Calculated properties

Compound  Space group  Case  experimental value  Functional  Remark  Result
Cu2B2S3Se  Pc  +3% uniaxial strain along [100]  -  AM05+U  -  lowest photon energy hν with α ≥ 10 μm⁻¹ 3.103 eV; reflectance (589 nm) 27.38 %; n(589 nm) 3.195; extinction coefficient at 589 nm 0.001; n(193 nm) 2.239; extinction coefficient at 193 nm 1.651
triclinic ordered Mg0.5Zn0.25Cd0.25O  #1  P1 ordering  -  DFT (PBEsol)  -  lowest photon energy hν with α ≥ 10 μm⁻¹ 3.299 eV; reflectance (589 nm) 14.71 %; n(589 nm) 2.244; extinction coefficient at 589 nm 0.009; n(193 nm) 2.017; extinction coefficient at 193 nm 0.813
tetragonal K2MgCl2I2  #139  under 2 GPa  -  hybrid DFT (HSE06)  -  lowest photon energy hν with α ≥ 10 μm⁻¹ 6.187 eV; reflectance (589 nm) 8.332 %; n(589 nm) 1.812; extinction coefficient at 589 nm 0.000; n(193 nm) 2.397; extinction coefficient at 193 nm 0.192
tetragonal Be8CoIrAl2  #115  under 1.5 GPa  -  hybrid DFT (HSE06)  -  lowest photon energy hν with α ≥ 10 μm⁻¹ 1.445 eV; reflectance (589 nm) 43.97 %; n(589 nm) 4.593; extinction coefficient at 589 nm 1.227; n(193 nm) 2.366; extinction coefficient at 193 nm 2.526
monoclinic FrK2AgAu2Sb2  #12  -  -  r2SCAN0  -  lowest photon energy hν with α ≥ 10 μm⁻¹ 2.820 eV; reflectance (589 nm) 26.10 %; n(589 nm) 3.089; extinction coefficient at 589 nm 0.004; n(193 nm) 1.236; extinction coefficient at 193 nm 1.541
orthorhombic Lu2O3 (lutetium oxide)  #63  -3% biaxial strain parallel to (010)  -  DFT (PBEsol)  doubtful  lowest photon energy hν with α ≥ 10 μm⁻¹ 3.752 eV
tetragonal Tl2HfBr5I  #107  -  -  M11  -  lowest photon energy hν with α ≥ 10 μm⁻¹ 8.757 eV; reflectance (589 nm) 7.996 %; n(589 nm) 1.788; extinction coefficient at 589 nm 0.000; n(193 nm) 1.994; extinction coefficient at 193 nm 0.000
trigonal SrBi2O6  #162  +3% [11-20] uniaxial strain, lateral dimensions fixed  -  hybrid DFT (HSE06)  -  lowest photon energy hν with α ≥ 10 μm⁻¹ 3.239 eV; reflectance (589 nm) 13.09 %; n(589 nm) 2.134; extinction coefficient at 589 nm 0.000; n(193 nm) 1.893; extinction coefficient at 193 nm 0.499
Sr2ZrO2Te2  I4/mmm  -  -  DFT (r2SCAN)  -  lowest photon energy hν with α ≥ 10 μm⁻¹ 2.062 eV; reflectance (589 nm) 26.95 %; n(589 nm) 3.068; extinction coefficient at 589 nm 0.500; n(193 nm) 2.139; extinction coefficient at 193 nm 2.146
rhombohedral Tl6WO12  #148  [11-20], [0001] shear strain component = +4.5%  -  DFT (r2SCAN)  -  lowest photon energy hν with α ≥ 10 μm⁻¹ 2.372 eV; reflectance (589 nm) 24.09 %; n(589 nm) 2.888; extinction coefficient at 589 nm 0.320; n(193 nm) 1.546; extinction coefficient at 193 nm 0.932
trigonal Ga6TeSe2S3  #156  -  -  r2SCAN+D3(BJ)  -  lowest photon energy hν with α ≥ 10 μm⁻¹ 3.115 eV; reflectance (589 nm) 25.02 %; n(589 nm) 3.000; extinction coefficient at 589 nm 0.056; n(193 nm) 1.851; extinction coefficient at 193 nm 2.345
Zn4PbGeO8  C2/m  -  -  DFT (PBEsol)  -  lowest photon energy hν with α ≥ 10 μm⁻¹ 2.642 eV; reflectance (589 nm) 17.75 %; n(589 nm) 2.412; extinction coefficient at 589 nm 0.299; n(193 nm) 2.204; extinction coefficient at 193 nm 0.938
monoclinic LiAgSiSSe2  #4  -  -  SOGGA11-X  -  lowest photon energy hν with α ≥ 10 μm⁻¹ 5.112 eV; reflectance (589 nm) 13.77 %; n(589 nm) 2.180; extinction coefficient at 589 nm 0.000; n(193 nm) 2.967; extinction coefficient at 193 nm 0.902
orthorhombic ZnTiO3 (zinc metatitanate)  #62  at the lattice parameters of CdTiO3  -  GW (G₀W₀@HSE06)  -  lowest photon energy hν with α ≥ 10 μm⁻¹ 4.208 eV; reflectance (589 nm) 16.58 %; n(589 nm) 2.374; extinction coefficient at 589 nm 0.000; n(193 nm) 1.884; extinction coefficient at 193 nm 1.082
orthorhombic InPS3  #71  -  -  rSCAN  -  lowest photon energy hν with α ≥ 10 μm⁻¹ 2.914 eV; reflectance (589 nm) 25.75 %; n(589 nm) 3.055; extinction coefficient at 589 nm 0.124; n(193 nm) 1.757; extinction coefficient at 193 nm 1.661
monoclinic Bi2InO4F  #12  +1.6% biaxial strain parallel to (001)  -  DFT (PBEsol)  -  lowest photon energy hν with α ≥ 10 μm⁻¹ 3.248 eV; reflectance (589 nm) 21.45 %; n(589 nm) 2.725; extinction coefficient at 589 nm 0.003; n(193 nm) 2.091; extinction coefficient at 193 nm 1.659
coesite (silica)  #15  -  refractive index 1.6 (coesite, at 589 nm)  DFT (PBEsol)  -  lowest photon energy hν with α ≥ 10 μm⁻¹ 7.443 eV; reflectance (589 nm) 6.157 %; n(589 nm) 1.660; extinction coefficient at 589 nm 0.000; n(193 nm) 1.898; extinction coefficient at 193 nm 0.003
cubic Ti4Co3IrP4  #215  -  -  GW (G₀W₀@HSE06)  -  lowest photon energy hν with α ≥ 10 μm⁻¹ 2.596 eV; reflectance (589 nm) 42.49 %; n(589 nm) 4.745; extinction coefficient at 589 nm 0.006; n(193 nm) 1.788; extinction coefficient at 193 nm 2.069
Nb2O5  Pnma  -  Nb2O5 (B, C2/c): refractive index 2.64 (at 632.8 nm)  DFT (r2SCAN)  -  lowest photon energy hν with α ≥ 10 μm⁻¹ 4.154 eV; reflectance (589 nm) 15.52 %; n(589 nm) 2.300; extinction coefficient at 589 nm 0.000; n(193 nm) 1.937; extinction coefficient at 193 nm 1.289
hexagonal LiICl2  #194  under 2 GPa  -  DFT (PBEsol)  -  lowest photon energy hν with α ≥ 10 μm⁻¹ 3.180 eV; reflectance (589 nm) 17.93 %; n(589 nm) 2.465; extinction coefficient at 589 nm 0.085; n(193 nm) 1.649; extinction coefficient at 193 nm 0.308
orthorhombic Sc2VAsO8  #38  biaxially strained by +2.25% in the (001) plane, cell otherwise fixed  -  evGW0@r2SCAN  -  lowest photon energy hν with α ≥ 10 μm⁻¹ 6.680 eV; reflectance (589 nm) 8.636 %; n(589 nm) 1.832; extinction coefficient at 589 nm 0.000; n(193 nm) 2.392; extinction coefficient at 193 nm 0.056
cubic SiC2N4  #224  -  -  DFT (r2SCAN)  -  lowest photon energy hν with α ≥ 10 μm⁻¹ 4.919 eV; reflectance (589 nm) 6.650 %; n(589 nm) 1.695; extinction coefficient at 589 nm 0.000; n(193 nm) 1.670; extinction coefficient at 193 nm 1.277
monoclinic BaGeAs2O8  #12  +1.6% biaxial strain parallel to (001)  -  hybrid DFT (HSE06)  -  lowest photon energy hν with α ≥ 10 μm⁻¹ 6.079 eV; reflectance (589 nm) 7.435 %; n(589 nm) 1.750; extinction coefficient at 589 nm 0.000; n(193 nm) 2.096; extinction coefficient at 193 nm 0.243
monoclinic Li2CdSiS2Se2  #9  -  -  DFT (r2SCAN)  -  lowest photon energy hν with α ≥ 10 μm⁻¹ 3.579 eV; reflectance (589 nm) 17.18 %; n(589 nm) 2.416; extinction coefficient at 589 nm 0.000; n(193 nm) 2.334; extinction coefficient at 193 nm 1.216